With PBE0-D3(BJ)/SMD//B3LYP-D4, we obtain for the aqueous oxidation of the Si-C bond of Si(OH)2F-CH2SiH3 (a cluster model of SiC or SiCO) by H2SO5 (3 further explicit waters, etchant at 1 mol/L, its parts already together, multistep oxidation) (remark: this method missed its lab check) a Δ‡G at 25 °C (greatest increase from the reactants or any preceding local minimum) of 117.5 kJ mol⁻¹ and a lg(k/s⁻¹) per bond from Eyring theory at 25 °C and c(preassociated etchant) = 1 mol/L of -7.8.
Calculations on Pt/Mo(211) (single adatom) with r2SCAN+rVV10 (remark: the slab's magnetism may be an artefact) yield a closest Mo separation at the diffusion saddle point (lowest-barrier hop) of 2.57 Å, an adatom height at the transition state of the easiest hop, relative to the clean surface's outermost atom of 1.33 Å, a Bader charge at the saddle point of the lowest-barrier hop of -0.88 e and an adatom spin moment magnitude (Hirshfeld) at the lowest-barrier hopping saddle point of 0.01 μ_B.
With HSE06 on r2SCAN geometries, we obtain for a Zn atom (neighbours O at 1.96, 1.96 and 2.05 Å; H at 1.68 Å; nearest metal Zn at 2.61 Å; 1.68 Å from the defect) at an O vacancy holding one H (charge -1; as H on metal; the missing O was bonded to 4 Zn; nearest metals Zn at 1.6 Å, Zn at 1.7 Å, Zn at 1.7 Å, Zn at 2.2 Å and Zn at 3.5 Å) in amorphous Ga-Zn oxide (Ga:Zn = 1:5) (remark: such values missed their lab check; a learned potential made the glass; metals trap two of the electrons, and in HSE06 such forms are almost never as stable as charge +1) a ⁶⁷Zn quadrupole coupling constant (C_Q) of -22.0 MHz and an EFG asymmetry parameter η of 0.77.
With HISS, we obtain for a silicon vacancy close to the interface between an Al2O3 overlayer and 4H-SiC(0001) (in 4H-SiC, 1.4 Å from C-face Al2O3/4H-SiC(000-1) interface 2, site coordinated by 4 C) (remark: one site in one model; the defect moves or rebonds away from this site; includes a wider rearrangement of the stack; not converged with the cell's size; the same calculation in HSE06 missed its lab check) an Et − Ev (+2/0), 4H-SiC of 3.21 eV.
With HSE06, we obtain for the complex formed by an Y substitutional on Hf and a N substitutional on O in ferroelectric orthorhombic HfO2 (lowest formation energy configuration for each q) (remark: the supercell may bias an open shell's anisotropy; not checked against measurements) a slope of defect formation energy vs. (001) biaxial tensile strain, charge state +1, Fermi level at VBM of -208 meV/% and a strain derivative of the defect formation energy under uniaxial tension along [100], charge state +1, Fermi level at the VBM of -20 meV/%.
Calculations on the complex formed by a N substitutional on O and a Ga substitutional on Zr in monoclinic ZrO2 (No. 14) (charge +1, spin 1/2, on the O site with 3 Zr at a mean 2.09 Å, about C1 symmetry, nucleus: Zr with 7 O at 2.01 to 2.38 Å and 1 N at 2.95 Å, 2.95 Å from the atom with the most spin) with DD-PBE0 on HSE06 geometries (remark: this charge is never the stable one; the isotropic part lacks core polarization) yield a b(⁹¹Zr) (axial hf coupling, A∥ = a + 2b) of -1.78 MHz.
Calculations on SiF adsorbed on Si-terminated NbSi2(10-12) with 13.7 × 10¹⁴ atoms/cm² of predeposited Si (slab cell with a surface area of 1.53 nm²) with rev-vdW-DF2 (remark: this method missed its lab check on clean surfaces; the surface itself rearranges; the layer has a lower arrangement that the search missed) yield a formation energy taking HF(g), SiH4(g) and H2(g) as reference states of -1.37 eV and an adsorption energy penalty vs. the clean surface (positive = weaker binding) of 0.53 eV.
With r2SCAN+rVV10, we obtain for the ligand transfer F* + Si(CH3)3(NMe2) → NMe2* + SiF(CH3)3, which hands NMe2 to the added Al atom (originally bonded to 5 F) on α-AlF3(01-12) with a single AlF3 ad-unit (1.92 nm² slab cell) (remark: not checked against measurements; the product has a lower form) a reaction energy ΔE = E(separated products) − E(separated reactants) of 0.96 eV and a product desorption energy of 1.74 eV.